DFT results

formula, symmetry, system, theory, remark, result, lab value
Sc2CBi, P63/mmc, -, r2SCAN, -, mass density 6.86 g/cc; E_hull (compound itself excluded from the hull) -60 meV per atom; atomization energy per atom 5.27 eV atom⁻¹; N(EF) 0.28 per eV per atom, -
Co2WAl, Fm-3m, -, r2SCAN, -, mass density 10.83 g/cc; atomization energy per atom 5.45 eV atom⁻¹; N(EF) 0.44 per eV per atom, -
H3O2P, P21, -, HSE06, -, theoretical minimum direct band gap 7.29 eV, -
HoVRu4Ge2, I41/amd, no spin, PBE, -, incompressibility 199 GPa, -
Ni2Ga2Sn, P-3m1, -, PBE, -, net magnetic moment μ 0.00 μB/atom, -
TaTc, Pm-3m, -, r2SCAN, -, formation energy from the elements -0.58 eV atom⁻¹, -
ordered Cs0.5Na0.5TlWO4, P-3m1, -, HSE06, -, theoretical minimum direct band gap 5.40 eV; mass density 6.44 g/cc; E_hull (compound itself excluded from the hull) -7 meV per atom, -
F20Mn7Rb6, C2/m, -, r2SCAN+U, -, net magnetic moment μ 0.00 μB/atom, -
CdI2-type magnesium iodide, -, -, HSE06+D3, -, formation energy from the elements -1.22 eV atom⁻¹, "formation enthalpy = -364 kJ/mol, or -1.258 eV/atom (298 K)"
AgBiSe2, Fd-3m, -, r2SCAN+rVV10, -, formation energy from the elements -0.33 eV atom⁻¹, "AgBiSe2 (P-3m1): formation enthalpy = -94.1 kJ/mol, or -0.244 eV/atom (298 K, EMF)"
Cs2CuHgO3, Imma, -, r2SCAN, -, net magnetic moment μ 0.01 μB/atom, -
CsCo2Cl5, P31m, -, r2SCAN+U+rVV10, -, net magnetic moment μ 0.00 μB/atom, -
O4PdW, C2/c, -, r2SCAN, -, theoretical minimum direct band gap 1.32 eV, -
LiBeF3, R-3c, -, r2SCAN, -, shear modulus G 30.8 GPa; Young's modulus E 77 GPa, -
CrLiO4Rb, P31c, "species: O2, start: crystal", PBE, -, reaction energy for O2 evolution 4.56 eV per molecule; first-stage gravimetric O2 release capacity 3.8 %, -
Na4Ni3Sb2O10, C2/m, -, r2SCAN+U, the magnetic order is undecided, net magnetic moment μ 0.32 μB/atom, -
LuMnRbSe3, Cmcm, -, "r2SCAN linear response, Monte Carlo", -, Néel point calculated by the linear-response method 120 K, -
MnPRu, P4/nmm, -, r2SCAN+rVV10, -, mass density 7.19 g/cc; E_hull (compound itself excluded from the hull) 97 meV per atom; atomization energy per atom 5.14 eV atom⁻¹; N(EF) 0.43 per eV per atom, -
Ba2FeO6Ti, R3m, -, r2SCAN, -, maximum local magnetic moment 3.77 Bohr magnetons; magnetization 0.00 T; energetic preference for ferromagnetism over the lowest-lying alternative ordering -46 meV per magnetic atom, -
Li3B2O4F, Ibam, -, r2SCAN, -, theoretical minimum direct band gap 6.06 eV, -
BaCs2O4, I-42d, -, r2SCAN, -, theoretical minimum direct band gap 3.36 eV, -
AsBiMn2, P-6m2, -, r2SCAN, -, V/N 21.1 Å³/atom, -
chalcopyrite-type CuN2P, -, -, HSE06, -, bulk modulus K at the HSE06 level 214 GPa; modulus of rigidity from HSE06 112 GPa; HSE06 Young's modulus 286 GPa, -
LiAlS2 (lithium aluminum disulfide), Pmc21, -, r2SCAN+rVV10, -, mass density 2.09 g/cc; E_hull (compound itself excluded from the hull) 11 meV per atom; atomization energy per atom 4.34 eV atom⁻¹, -